Calculated properties

Te₃Se₅ [Pm3̄m, cubic]; SevenNet-l3i5 (machine-learned potential) (remark: doubtful: the cell and its end members may not have kept one structure); ΔE_mix vs. Pm3̄m Te and Pm3̄m Se: -15.47 meV atom⁻¹